Calculated properties

Task: estimate the r2SCAN result for InO8P2Tb (I-4m2).
Answer: area-averaged γ of the equilibrium crystal shape (ECS) 0.85 J m-2, Wulff area ratio A_{hkl}/A_total for the dominant form 69 %, Wulff shape flatness 1, Wulff shape elongation 1.91, degree of sphericity of the equilibrium crystal habit 0.83 and 5 nm particle formation energy -2.664 eV/atom